{"formula": "one F atom replacing one O atom in amorphous In-Ga-Zn oxide (In:Ga:Zn atomic ratio 3:1:2)", "case": "oxygen position formerly bound to one gallium (1.90 Å) and two indium atoms (2.04, 2.20 Å)", "xc": "DFT-HSE06", "remark": "a learned potential made the glass; not checked against measurements; one site in one model", "O vacancy filling energy relative to ½F2 (q = 0 empty, q = +1 filled, EF at the CBM, negative if exothermic) [eV]": -4.46, "O vacancy filling energy relative to ½F2 (q = +2 empty, q = +1 filled, EF at the CBM, negative if exothermic) [eV]": -3.98}